## B1 HfC, gallium substituting for hafnium (Ga_Hf), site fraction 1/16
HSE06 results
substitution energy E_sub: 6.15 eV

## WTiMo2S8 [P3m1], Cr substituting for Mo (site 1 of 2), 1 in 6
HSE06+D3(BJ) results
substitution energy E_sub: 1.92 eV

## B20 NiSi, cobalt substituting for nickel (Co_Ni), site fraction 1/16
rMS-RPBEl results
remark: doubtful: it includes the strain energy of another functional's geometry
substitution energy E_sub: -0.46 eV

## AlAgSSe [I212121], gallium substituting for aluminum (Ga_Al), site fraction 1/8
r2SCAN+D3(BJ) results
substitution energy E_sub: 0.95 eV